Computed values

Crystal & Space group & Case & Theory & Remark & E_form [eV] \\
\hline
monoclinic CuNi4Co3 & P2/m, no. 10 & neutral Ni-on-Co antisite (site 1 of 2), supercell size: 32 atoms, reference: pure elements & SevenNet-l3i5 (machine-learned potential) & - & -0.04 \\
tetragonal Cu2NiPt & I-4m2, no. 119 & neutral Pt monovacancy, supercell size: 32 atoms, reference: pure elements & DFT (PBEsol) & - & 1.84 \\
monoclinic Hf8C3N2 & C2/m, no. 12 & neutral Hf monovacancy (next to 2 C and 1 N), supercell size: 26 atoms, reference: pure elements & r²SCAN+SOC & doubtful: it includes the strain energy of another functional's geometry & 3.68 \\
Cd3STe2 & Imm2 & neutral S vacancy, 30-atom cell, from the pure elements & PET-OMat-S+D3(BJ) (machine-learned potential) & - & 2.57 \\
rhombohedral Sn2Cs2O3 & R-3m, no. 166 & neutral O monovacancy, supercell size: 28 atoms, reference: pure elements & hybrid DFT (HSE06) & doubtful: it includes the strain energy of another functional's geometry & 3.94 \\
monoclinic ordered In0.625Ga0.375As0.625Sb0.375 & Cm, no. 8 & neutral native In interstitial, supercell size: 48 atoms, reference: pure elements & r²SCAN+SOC & doubtful: it includes the strain energy of another functional's geometry & 2.17 \\
tetragonal ordered Rb0.5Na0.5TaO3 & P4/mmm, no. 123 & neutral O monovacancy (2-fold site), supercell size: 30 atoms, reference: pure elements & MS-B86bl & doubtful: it includes the strain energy of another functional's geometry & 5.61 \\
PtGaSi & P4/nmm & neutral Si-on-Ga antisite, 24-atom cell, from the pure elements & DFT (r2SCAN) & - & 0.26 \\
monoclinic SnCd3Pb4Se8 & Pm, no. 6 & neutral Pb monovacancy (site 3 of 4), supercell size: 32 atoms, reference: pure elements & TM & doubtful: it includes the strain energy of another functional's geometry & 1.88 \\
tetragonal AlIn6Sb7 & I-4m2, no. 119 & neutral Sb monovacancy (site 4 of 4), supercell size: 28 atoms, reference: pure elements & PET-MAD-S 1.6 (machine-learned potential) & - & 2.24 \\
orthorhombic Al2SnO4 & Ama2, no. 40 & neutral interstitial Cu atom, supercell size: 42 atoms, reference: pure elements & hybrid DFT (HSE06) & - & 3.02 \\
tetragonal Bi5PtSr8 & I-4, no. 82 & neutral Bi monovacancy (site 1 of 2), supercell size: 28 atoms, reference: pure elements & hybrid DFT (HSE06) & doubtful: it includes the strain energy of another functional's geometry & 1.02 \\